| Compound | System | Functional | Remark | Lower bound on log10 of the ratio of uptake rates, Mo(110) to SiO2, at 550 °C | log10(uptake rate on Mo(110) / uptake rate on SiO2) at 550 °C, upper limit |
|---|---|---|---|---|---|
| clean Mo(110) compared with amorphous SiO2 with an OH density of 4.1 nm⁻² | initial uptake of MoOCl4 after the inhibitor aniline (100 Pa; a full layer wherever it stays), partial pressure of the precursor: 10 Pa | transition-state theory on optB88-vdW//r2SCAN+rVV10 (no better than guessing on published processes) | r2SCAN+rVV10 missed its lab check on sticking probabilities; first steps on ideal surfaces, not a film's selectivity; one patch of a glass that a learned potential made; the limits are for a further step that takes 1 s or no time; the slab has a lower form; this approach missed its lab check on selectivity; uptake on Mo(110) may be too high | -3.3 | 2.4 |